* CuAl (space group P21/m, no. 11): DFT (r2SCAN) Drude plasma energy 6.2 eV, Fermi-surface rms of the electron group velocity 0.97 ×10⁶ m/s, ħω_ln 20 meV, Allen–Dynes root-mean-square phonon frequency ω2 27 meV, EPC constant λ × second moment of the phonon energy ⟨ω²⟩ 170 meV², phonon energy at which the cumulative electron-phonon coupling λ(ω) reaches half its total 20 meV
* Ti2AlN (space group R3m): DFT (r2SCAN) plasma energy ħω_p along a 4.3 eV, c-axis plasma frequency 2.9 eV
* YAu (space group Cmcm): PBEsol+SOC Drude plasma energy 3.5 eV, Fermi-surface rms of the electron group velocity 0.40 ×10⁶ m/s, total density of states at EF (spin up + spin down) 0.67 per eV per atom, λe-ph 0.34, electron–phonon transport coupling constant λtr 0.33, phonon energy at which the cumulative transport electron-phonon coupling reaches half its total 11 meV
* V6RhGa (space group Pm-3, no. 200): DFT (r2SCAN) Drude plasma energy 2.9 eV, Fermi-surface rms of the electron group velocity 0.21 ×10⁶ m/s, ħω_ln 24 meV, Allen–Dynes root-mean-square phonon frequency ω2 26 meV, EPC constant λ × second moment of the phonon energy ⟨ω²⟩ 470 meV², phonon energy at which the cumulative electron-phonon coupling λ(ω) reaches half its total 24 meV
* TmPd2In (space group Fm-3m, no. 225): DFT (r2SCAN) Drude plasma energy 6.2 eV, Fermi-surface rms of the electron group velocity 0.78 ×10⁶ m/s, total density of states at EF (spin up + spin down) 0.45 per eV per atom, λe-ph 0.51, electron–phonon transport coupling constant λtr 0.58, phonon energy at which the cumulative transport electron-phonon coupling reaches half its total 7.8 meV
* La2PtAuAl6 (space group P4mm, no. 99): DFT (r2SCAN) Drude plasma energy 4.0 eV, Fermi-surface rms of the electron group velocity 0.55 ×10⁶ m/s, total density of states at EF (spin up + spin down) 0.43 per eV per atom, λe-ph 0.42, electron–phonon transport coupling constant λtr 0.40, phonon energy at which the cumulative transport electron-phonon coupling reaches half its total 13 meV
* DyNi2B2C (dysprosium nickel borocarbide) (space group I4/mmm, no. 139): DFT (r2SCAN) Drude plasma energy 4.8 eV, Fermi-surface rms of the electron group velocity 0.40 ×10⁶ m/s, ħω_ln 24 meV, Allen–Dynes root-mean-square phonon frequency ω2 39 meV, EPC constant λ × second moment of the phonon energy ⟨ω²⟩ 1100 meV², phonon energy at which the cumulative electron-phonon coupling λ(ω) reaches half its total 22 meV
* Ta2Co (space group I4/mcm, no. 140): PBEsol+SOC Drude plasma energy 3.3 eV, Fermi-surface rms of the electron group velocity 0.29 ×10⁶ m/s, total density of states at EF (spin up + spin down) 0.78 per eV per atom, λe-ph 0.48, electron–phonon transport coupling constant λtr 0.49, phonon energy at which the cumulative transport electron-phonon coupling reaches half its total 14 meV
* MoRhP (space group Pnma, no. 62): DFT (r2SCAN) Drude plasma energy 2.4 eV, Fermi-surface rms of the electron group velocity 0.30 ×10⁶ m/s, ħω_ln 21 meV, Allen–Dynes root-mean-square phonon frequency ω2 25 meV, EPC constant λ × second moment of the phonon energy ⟨ω²⟩ 200 meV², phonon energy at which the cumulative electron-phonon coupling λ(ω) reaches half its total 21 meV
* BaPtAs2 (space group Cmcm): PBEsol+SOC plasma energy ħω_p along a 4.0 eV, Drude plasma frequency along b 2.3 eV, c-axis plasma frequency 4.4 eV
* TaTe3 (space group Cmcm, no. 63): PBEsol+SOC Drude plasma energy 2.9 eV, Fermi-surface rms of the electron group velocity 0.44 ×10⁶ m/s, total density of states at EF (spin up + spin down) 0.43 per eV per atom, λe-ph 0.39, electron–phonon transport coupling constant λtr 0.38, phonon energy at which the cumulative transport electron-phonon coupling reaches half its total 12 meV
* LiNb2O5 (space group Cmcm): DFT (r2SCAN) Drude plasma energy 1.9 eV, Fermi-surface rms of the electron group velocity 0.35 ×10⁶ m/s, ħω_ln 35 meV, Allen–Dynes root-mean-square phonon frequency ω2 46 meV, EPC constant λ × second moment of the phonon energy ⟨ω²⟩ 490 meV², phonon energy at which the cumulative electron-phonon coupling λ(ω) reaches half its total 37 meV
* Li5Tl2 (space group R-3m, no. 166): DFT (r2SCAN) plasma energy ħω_p along a 5.9 eV, c-axis plasma frequency 5.6 eV
* Rb2Au3 (space group Immm, no. 71): PBEsol+SOC plasma energy ħω_p along a 4.3 eV, Drude plasma frequency along b 4.7 eV, c-axis plasma frequency 2.1 eV
* BaAl2Ge2 (space group I4/mmm, no. 139): DFT (r2SCAN) plasma energy ħω_p along a 2.2 eV, c-axis plasma frequency 1.9 eV
* Pt3Sn4 (space group R-3m, no. 166): DFT (r2SCAN) plasma energy ħω_p along a 6.7 eV, c-axis plasma frequency 4.6 eV